TASK run on vacancy on the C site near the SiO₂-on-4H-SiC(11-20) interface, 4H-SiC region, 6.9 Å from interface no. 1, 4 Si in the site's first coordination shell (remark: one site in one model; a metastable level in HSE06; the same calculation in HSE06 missed its lab check) finished: Fermi level above the 4H-SiC VBM at which charge states 0 and -1 have equal formation energy = 2.62 eV, Fermi level above the 4H-SiC VBM at which charge states -1 and -2 have equal formation energy = 2.35 eV
HISS run on C_i near the Al₂O₃/4H-SiC(0001) interface, interface 1 between 4H-SiC (Si face, (0001)) and amorphous Al₂O₃, 1.1 Å into the Al₂O₃, bonded to 1 Al + 2 O at charge +2, to 3 Al + 1 O at charge -2 (remark: one site in one model; includes a wider rearrangement of the stack; the same calculation in HSE06 missed its lab check) finished: Fermi level above the 4H-SiC VBM at which charge states +2 and +1 have equal formation energy = 1.72 eV, Fermi level above the 4H-SiC VBM at which charge states +1 and 0 have equal formation energy = 1.74 eV